First-principles data

## (11-20)-oriented TaNb2C2 surface in R-3m, slab thickness = 4.7 Å
HSEsol+SOC results
DOS within ~0.2 eV of E_F: 0.543 states/eV per atom

## (100)-oriented BaGa2Ge2 surface in I4/mmm, slab thickness = 17.8 Å
hybrid DFT (HSE06) results
DOS within ~0.2 eV of E_F: 0.310 states/eV per atom

## SrAl in R-3m, (11-20) surface, 4.5 Å film
HSE03 results
DOS within ~0.2 eV of E_F: 0.992 states/eV per atom

## TaAlB in Cmcm, (001) surface, 4.6 Å film
DFT-PBEsol results
remark: doubtful
DOS within ~0.2 eV of E_F: 0.428 states/eV per atom